DFT results

r2SCAN run on V3SiC(001) (Pnma), film thickness 5.6 Å finished: work function φ = 4.22 eV
LDA run on CuGeP2, (110)-oriented slab, around 8 Å in thickness, indices relative to the ordered structure's axes, outermost P exchanged for As finished: work function φ = 5.02 eV
PBEsol run on HfZrCoSi2 (C2/m), (010) surface, 3.8 Å film finished: work function φ = 4.34 eV
r2SCAN run on BaCuSi(100) (P4/nmm), film thickness 10.4 Å finished: work function φ = 2.71 eV
r2SCAN run on W2Mo9(100) (C2/m), film thickness 9.6 Å finished: work function φ = 4.36 eV
r²SCAN+SOC run on HfPo(001) (Fm-3m), film thickness 11.9 Å finished: work function φ = 3.44 eV
HSE06 run on Au8Ag, (110)-oriented slab, approximately 12 Å thick, {100} in cubic notation, with platinum replacing the outermost gold finished: work function φ = 5.82 eV
r2SCAN run on Sc3RuAg2(110) (P4/mmm), film thickness 9.2 Å finished: work function φ = 3.73 eV
r2SCAN run on Fe3Pt2Ni5(110) (P4/mmm), film thickness 7.3 Å finished: work function φ = 4.80 eV
PBEsol run on Rh3Zn2Sb(11-20) (P-3m1), film thickness 4.3 Å finished: work function φ = 4.73 eV
HSEsol run on PdAu6In2(010) (C2/m), film thickness 6.2 Å finished: work function φ = 4.77 eV
HISS run on Ag6Al, (101)-oriented slab, approximately 9 Å thick, {771} in cubic notation, with copper replacing the outermost silver finished: work function φ = 4.12 eV
LDA run on NbRh5, (100)-oriented slab, roughly 8 angstroms thick finished: work function φ = 5.11 eV
HSE06 run on VRu3, (111)-oriented slab, t ≈ 9 Å, outermost Ru atoms replaced with Ir finished: work function φ = 4.96 eV
PBEsol run on IrRhZnSi (F-43m), (110) surface, 10.4 Å film finished: work function φ = 5.12 eV
HSE06 run on MoPt5, (010) film, about 12 Å thick, with Au for the outermost Pt finished: work function φ = 5.13 eV
PBEsol run on Sr4Cu2Al3(010) (C2/m), film thickness 6.0 Å finished: work function φ = 2.65 eV
r2SCAN run on NiAu2Zn2, (001)-oriented slab, around 11 Å in thickness, indices relative to the ordered structure's axes, outermost Zn exchanged for Cu finished: work function φ = 4.77 eV
r²SCAN+SOC run on BaLa3 (P4/mmm), (110) surface, 5.2 Å film finished: work function φ = 2.44 eV
HSE06 run on HfZr3N2(010) (Amm2), film thickness 7.6 Å finished: work function φ = 3.35 eV
PBEsol run on Ti2FeCoSb2(110) (I-42d), film thickness 6.2 Å finished: work function φ = 4.22 eV
HSE06 run on TaMoS2Se2, sheet (remark: doubtful) finished: work function φ = 6.07 eV
r²SCAN+SOC run on Ba8Ca(101) (I4/mmm), film thickness 11.2 Å finished: work function φ = 2.21 eV
vdW-DF2 run on PtSTe(001) (P21/m), film thickness 13.4 Å finished: work function φ = 4.63 eV